Calculated properties

Calculations on the gas-phase ligand exchange Mo(CH2CHCH2)Cp(CO)2 + SiH2Cl2 → MoCpCl(CO)2 + SiH2ClCH2CHCH2 with ωB97M-V//ωB97X-D3(BJ) yield an Eckart-barrier tunneling enhancement factor at the highest saddle point at 100 °C of 1, an Eckart-barrier tunneling enhancement factor at the highest saddle point at 200 °C of 1, an Eckart-barrier tunneling enhancement factor at the highest saddle point at 300 °C of 1 and an Eckart-barrier tunneling enhancement factor at the highest saddle point at 400 °C of 1.

With ωB97M-V//ωB97X-D3(BJ), we obtain for the homogeneous gas reaction WOF$_{4}$ + N$_{2}$H$_{4}$ → W(NH$_{2}$NH)(OH)F$_{4}$ (addition route) an Eckart-barrier tunneling enhancement factor at the highest saddle point at 100 °C of 6.4, an Eckart-barrier tunneling enhancement factor at the highest saddle point at 200 °C of 3, an Eckart-barrier tunneling enhancement factor at the highest saddle point at 300 °C of 2.1 and an Eckart-barrier tunneling enhancement factor at the highest saddle point at 400 °C of 1.7.